* Li5NpSe5 (C2/m): DFT (r2SCAN) shortest Li–Se bond length 2.53 Å, shortest Np–Se bond length 2.70 Å
* LiBrF4 (I-4): DFT (r2SCAN) shortest Li–F bond length 1.87 Å, shortest Br–F bond length 1.91 Å
* C18H20N2NiO4 (P-1): r2SCAN+rVV10 shortest H–O bond length 1.00 Å, shortest H–C bond length 1.08 Å, shortest N–C bond length 1.30 Å, shortest C–O bond length 1.32 Å, shortest C–C bond length 1.38 Å, shortest Ni–O bond length 1.82 Å
* ZrCuGaGe (P4/nmm): DFT (r2SCAN) shortest Cu–Ge bond length 2.53 Å, shortest Ga–Ga bond length 2.71 Å, shortest Zr–Ge bond length 2.77 Å
* Cu2TiGa (F-43m): DFT (r2SCAN) shortest Cu–Cu bond length 2.59 Å, shortest Cu–Ga bond length 2.59 Å, shortest Cu–Ti bond length 2.59 Å
* TaZn16 (Cmcm): DFT (r2SCAN) shortest Zn–Zn bond length 2.47 Å, shortest Ta–Zn bond length 2.74 Å
* Sr2LaY (P4mm): DFT (r2SCAN) shortest La–Y bond length 3.63 Å, shortest Sr–Sr bond length 3.92 Å
* CaMg14VO16 (Pmmm): r2SCAN+U shortest Mg–O bond length 2.00 Å, shortest V–O bond length 2.07 Å, shortest Ca–O bond length 2.14 Å
* Co(N2H5)2(SO4)2 (P-1): r2SCAN+U+rVV10 shortest N–H bond length 1.02 Å, shortest S–O bond length 1.48 Å, shortest Co–O bond length 2.09 Å
* CuNBr (P21/c): r2SCAN+rVV10 shortest N–N bond length 1.09 Å, shortest Cu–Br bond length 2.38 Å
* Y3Cu2Sn4 (C2/m): DFT (r2SCAN) shortest Cu–Sn bond length 2.62 Å, shortest Y–Cu bond length 2.92 Å, shortest Y–Sn bond length 3.14 Å
* MgFeBr4 (C2/m): r2SCAN+U+rVV10 shortest Fe–Br bond length 2.64 Å, shortest Mg–Br bond length 2.66 Å
* FrPaO3 (Pm-3m): DFT (r2SCAN) shortest Pa–O bond length 2.23 Å, shortest Fr–O bond length 3.15 Å
* Pb2TeS (R-3m): r2SCAN+rVV10 shortest Pb–S bond length 3.00 Å, shortest Pb–Te bond length 3.22 Å
* HgIn4Br4 (C2/m): r2SCAN+rVV10 shortest In–Br bond length 2.94 Å, shortest Hg–In bond length 3.02 Å
* V6PtIn (Pm-3): DFT (r2SCAN) shortest V–V bond length 2.35 Å, shortest V–Pt bond length 2.71 Å, shortest V–In bond length 2.75 Å